Calculated properties

[Mn(C2H6O7P2)(H2O)4]+ in aqueous media, octahedral, quintet, ligand bound by 2 phosphoryl O, protonated at alcohol O and phosphoryl O ×2; ligand, in any protonation state: 1-hydroxyethane-1,1-diphosphonate
functional: ωB97M-V/SMD//B3LYP-D4 with no outer waters
lowest Mn–O(P) Wiberg bond order: 0.51
greatest Mn–phosphoryl O bond order (Wiberg) to the ligand: 0.52
lowest Wiberg index between manganese and an aqua ligand: 0.16
largest Wiberg index between manganese and any aqua ligand: 0.30